Calculations on the (10-11) facet of mu-W6Fe7 (4.0 Å film) with r²SCAN yield a net magnetic moment of 1.54 μB per atom.
With PBEsol, we obtain for Ga2Al5P4Sb3 [R3m, No. 160] a shear modulus (Hill average) of 35.65 GPa, a Young's modulus (Hill average) of 90.82 GPa, an elastic constant C11 of 118.2 GPa, an elastic constant C12 of 43.95 GPa and an elastic constant C13 of 35.27 GPa.
With PET-OMat-S+D3(BJ) (machine-learned potential), we obtain for Ge3As2P [C2/m, No. 12] (remark: doubtful: it relaxed to a cell whose proportions differ from the given one's by over 8%) a bulk modulus of 42 GPa.
Calculations on Zr_{Ca} in CaAgZn4 [F-43m, No. 216] (1 in 4) with LDA yield a density of states within about 0.4 eV of the Fermi level of 0.442 states/eV per atom.
Calculations on the (001) facet of MgAu8Al2 [C2/m, No. 12] (12.4 Å film) with HSE06 yield a calculated band gap of 0.00 eV.
With HSE06, we obtain for the (100) facet of Ti2NbVO8 [Imm2, No. 44] (9.8 Å film) a density of states within about 0.2 eV of the Fermi level of 0.100 states/eV per atom, a spin polarisation near the Fermi level of 99.99 % and a largest spin moment on one atom of 1.990 μB.
Calculations on the (100) facet of ZrNi2Cu [I4/mmm, No. 139] (7.6 Å film) with r2SCAN+rVV10 yield a surface energy of 2.43 J/m².
Calculations on Mg_{In}^{0} in Mg3ZnIn2 [P4/mmm, No. 123] (24-atom cell, from the pure elements) with r²SCAN yield a formation energy of 0.09 eV.
Calculations on Al4PN3 [Pm-3m, No. 221] with r²SCAN yield a mean electron effective mass of 0.28 electron masses.
With r2SCAN+D3(BJ), we obtain for the (100) facet of NbAu [Cmme, No. 67] (3.6 Å film) a density of states within about 0.2 eV of the Fermi level of 0.660 states/eV per atom.
With r2SCAN+rVV10, we obtain for Co_{Pd} (4-fold site) in Y2Pd3RhGe4 [C222, No. 21] (1 in 9) (remark: doubtful: it includes the strain energy of another functional's geometry) a substitution energy of 0.61 eV.
Calculations on the (10-11) facet of Mg6PtAg2 [P-3m1, No. 164] (14.7 Å film) with r²SCAN yield a surface energy of 0.87 J/m².
With r2SCAN+SOC, we obtain for V_{Zn}^{0} (4-fold site) in LaZn3Si [I4mm, No. 107] (25-atom cell, from the pure elements) (remark: doubtful: it includes the strain energy of another functional's geometry) a formation energy of 1.37 eV.
With r²SCAN, we obtain for the (10-10) facet of La2RuIr3 [P6_3/mmc, No. 194] (9.4 Å film) a work function of 2.70 eV.
Calculations on the (11-20) facet of Sc4Au2CuGa [R-3m, No. 166] (7.0 Å film) with HSE12s yield a work function of 3.81 eV.
Calculations on a neutral Sb vacancy (site 6 of 6) in Ga2Al2AsSb3 [Pm] (32-atom cell, from the pure elements) with PBEsol yield a formation energy of 2.56 eV.
Calculations on Cd2SeS [Pmc2_1, No. 26] with HSE06 yield a calculated band gap of 1.82 eV.
With PET-OMat-S (machine-learned potential), we obtain for the (10-10) facet of Sr2MgS3 [P-3m1, No. 164] (10.5 Å film) a surface energy of 0.81 J/m².
With HSE06, we obtain for BaAu3Si [C2/m] a density of states within about 0.4 eV of the Fermi level of 0.381 states/eV per atom.
Calculations on V_{Si}^{0} (site 11 of 11) in Sn2GeSi11 [Cm, No. 8] (42-atom cell) with LDA (remark: doubtful: the moment doesn't fit the electron count, so bands are partly filled on this k-mesh) yield a net spin moment of the cell of 1.067 μB and a largest spin moment on one atom of 0.079 μB.
Calculations on the (110) facet of Hf4ZrC5 [I4/mmm, No. 139] (6.9 Å film) with HSE12s (remark: doubtful: it includes the strain energy of another functional's geometry) yield a surface energy of 1.87 J/m².
With MS-B86bl, we obtain for a neutral P interstitial in In3PAsSb [P-4m2] (24-atom cell, from the pure elements) (remark: doubtful: it includes the strain energy of another functional's geometry) a formation energy of 2.23 eV.
Calculations on AgCu4Al3 [Pmma] with PBEsol yield a density of states within about 0.4 eV of the Fermi level of 0.234 states/eV per atom.
Calculations on B_{C} in LaCo3CuC [P6/mmm, No. 191] (1 in 6) with PET-OMAD-S (machine-learned potential) yield a substitution energy of -0.24 eV.